DFT results

LaLiO$_2$ (space group P4/mmm, #123) by r2SCAN+U -> magnetic moment per atom 0.00 μ_B/atom
Ga$_2$Mn$_2$O$_7$ (space group Fd$\bar{3}$m, #227) by r2SCAN+U -> largest site-resolved magnetic moment 2.61 μB, magnetization 0.67 T, min(E$_{non}$-FM) − E$_{FM}$ 17 meV per magnetic atom
BaPdSb (space group P213) by r2SCAN meta-GGA -> ΔH$_f$ -0.99 eV per atom
cesium strontium trifluoride (space group R$\bar{3}$, #148) by r2SCAN meta-GGA -> ΔH$_f$ -3.62 eV per atom
Ga$_2$RuLi (space group Fm$\bar{3}$m, #225) by DFT (PBEsol) -> magnetic moment per atom 0.00 μ_B/atom
Zr$_4$NCl$_6$ (space group P$\bar{3}$m1, #164) by r2SCAN+rVV10 -> total solar absorptance of a smooth, flat surface 64 %, plasmonic FOM (−Re ε/Im ε) at 633 nm 0.00, spectral reflectance at 633 nm 33 %, visible light transmission (VLT) at 10 nm film thickness 37 %, difference in %R between polarizations (λ = 633 nm) 13 points, plasma frequency anisotropy ω$_p$,mid/ω$_p$,max along the principal axes 1
Hg$_4$Ir (space group Im$\bar{3}$m, #229) by r2SCAN meta-GGA -> r2SCAN logarithmically averaged phonon energy ħω_log 6.5 meV, clean-limit London penetration depth (r2SCAN) 64 nm, clean-limit coherence length (r2SCAN) 810 nm, λ$_{ep}$⟨(ħω)²⟩ with the r²SCAN functional 35 meV²
Al$_6$PtCa (space group P4/mmm, #123) by DFT (PBE) -> magnetic moment per atom 0.00 μ_B/atom
sodium metagallate (space group R$\bar{3}$m, #166) by r2SCAN meta-GGA -> ΔH$_f$ -2.02 eV per atom
NaGeAsS (space group P3m1) by r2SCAN meta-GGA -> magnetic moment per atom 0.00 μ_B/atom
Hf$_2$CaSeS$_3$ (space group Pm, #6) by r2SCAN meta-GGA -> smallest eigenvalue of the plasma frequency tensor 1.79 eV, total solar absorptance of a smooth, flat surface 57 %, plasmonic FOM (−Re ε/Im ε) at 633 nm 0.00, spectral reflectance at 633 nm 12 %, visible light transmission (VLT) at 10 nm film thickness 77 %, difference in %R between polarizations (λ = 633 nm) 26 points
GaMo$_2$ScB$_4$ (space group Pmmm, #47) by r2SCAN meta-GGA -> ΔH$_f$ -0.52 eV per atom
Rb$_6$OSe$_2$ (space group P$\bar{3}$, #147) by r2SCAN+rVV10 -> crystallographic density D$_x$ 3.93 g/cc, energy above the lowest-energy combination of other phases -17 meV/atom, cohesive energy 2.70 eV per atom
Ag$_2$Pd$_2$Lu$_3$La$_2$ (space group I4/mmm, #139), element: La by r2SCAN, harmonic -> lowest Γ-point optical phonon frequency (r2SCAN, negative if imaginary) 29 1/cm, r2SCAN frequency of the highest-lying Γ phonon before the LO-TO correction 135 1/cm, lowest phonon frequency at cell-doubling wave vectors from r2SCAN (negative values denote imaginary modes) 14 1/cm, r²SCAN minimum phonon frequency (negative if imaginary, otherwise set to 0) 0 1/cm, phonon cutoff frequency from r2SCAN 136 1/cm, ⟨ω$_{ph}$⟩ (r2SCAN) 79 1/cm
WBeB (space group I41md) by DFT (PBEsol) -> calculated bandgap energy 0.00 eV
CsNaPdP2 (space group Cmcm) by r2SCAN+rVV10 -> crystallographic density D$_x$ 4.33 g/cc, cohesive energy 3.31 eV per atom
LiCu3Zn2 (space group P-3m1) by DFT (PBEsol) -> fully quasi-harmonic average linear thermal expansivity at room temperature using the PBEsol functional 22.9 ×10⁻⁶ K⁻¹, proportion of the positive thermal expansion contribution cancelled by negative-Grüneisen phonons at room temperature in PBEsol 0.0 %
rock-salt manganese monotelluride by r2SCAN+rVV10 -> electron band mass 0.29 m₀
Ag$_3$Pt (space group Pm$\bar{3}$m, #221) by r2SCAN with the coupling to phonons -> γ (r2SCAN) 3.36 mJ/(mol K²)
NbInOF$_4$ (space group C2, #5) by r2SCAN+rVV10 -> volume 15.6 Å³ per atom
ZnBa$_3$O$_4$ (space group R3m, #160) by r2SCAN meta-GGA -> ε$_s$ 19.5
PNS (space group I212121) by r2SCAN+rVV10 -> ΔH$_f$ -0.23 eV per atom
La$_3$NS$_3$ (space group Pnma, #62) by r2SCAN meta-GGA (remark: without LO-TO splitting) -> highest Γ-point phonon frequency 504 1/cm
Cs4ZnSbCl3 (space group Pmn21) by a calculation of effective masses (r2SCAN on HSE06's structure, without spin-orbit coupling) (remark: or more) -> maximum eigenvalue of the hole effective-mass tensor 50 m₀